DFT results

DFT-PBEsol run on TaMnCo₂(110) surface (Fm-3m), 4.2 Å thick film finished: work function Φ = 4.57 eV